First-principles data

- WVO$_{5}$ (P4/n): DFT (PBEsol) largest local spin magnetic moment μ$_{spin}$ 0.863 Bohr magnetons
- FeAcNaH$_{6}$ (P3m1), neutral H vacancy (site 2 of 2), 27-atom supercell, referenced to the pure elements: HSE06 hybrid DFT (remark: doubtful: it includes the strain energy of another functional's geometry) ΔE$_{f}$ 1.46 eV
- AlFe$_{2}$Mn (I4/mmm), Sn at the Mn position, 1 out of 8: r2SCAN meta-GGA (remark: doubtful: the moment doesn't fit the electron count, so bands are partly filled on this k-mesh) net spin magnetic moment per cell 3.402 Bohr magnetons, largest local spin magnetic moment μ$_{spin}$ 2.864 Bohr magnetons
- In$_{2}$GeSTe$_{2}$ (P3m1): r2SCAN meta-GGA bulk modulus B$_{0}$ 30 GPa
- (110)-oriented AlCoIrHf surface (F$\bar{4}$3m), t$_{film}$ = 6.5 Å: PET-OMat-S (machine-learned potential) specific surface energy 1.84 J/m2
- Nb$_{2}$TaHf$_{4}$C$_{7}$ (Cm): WC (remark: doubtful: it includes the strain energy of another functional's geometry) energy relative to the composition-weighted average of Hf$_{4}$Nb$_{3}$C$_{7}$ and Hf$_{4}$Ta$_{3}$C$_{7}$ in their C2/m forms -0.738 meV per atom
- (110)-oriented RhMnTiGe surface (F$\bar{4}$3m), t$_{film}$ = 8.4 Å: PBEsol+SOC largest local spin magnetic moment μ$_{spin}$ 2.721 Bohr magnetons, maximum absolute m$_{orb}$ over all atomic sites 0.031 Bohr magnetons
- AlTi$_{4}$GeC$_{2}$ (P$\bar{6}$m2), Sb at the Ge position, 1 out of 4: PET-MAD-S 1.6 (machine-learned potential) energy of substitution 0.40 eV